Calculations on HfN$_3$Sc$_2$ [P$\bar{3}$m1, no. 164] with r2SCAN yield a ρ of 7.52 g/cm3, a formation energy ΔE$_{cp}$ relative to the most competing phases of 13 meV/atom, a cohesive energy of the solid of 6.95 eV atom⁻¹ and a DOS(E$_F$) of 0.17 per eV per atom. With r2SCAN+rVV10, we obtain for BiSr [P$\bar{6}$2m, no. 189] (no spin) a ρ of 6.29 g/cm3, a cohesive energy of the solid of 3.26 eV atom⁻¹ and a DOS(E$_F$) of 0.258 per eV per atom. Calculations on SrCdB8O14 [Pm] with r2SCAN yield a ρ of 4.29 g/cm3, a formation energy ΔE$_{cp}$ relative to the most competing phases of 22 meV/atom and a cohesive energy of the solid of 6.44 eV atom⁻¹. With rev-vdW-DF2, we obtain for indium monosulfide [C2/m, no. 12] a ρ of 4.64 g/cm3 and a formation energy ΔE$_{cp}$ relative to the most competing phases of 52 meV/atom. Measurements on InS (orthorhombic, Pnnm) find a density of 5.2 g/cm³ (298 K).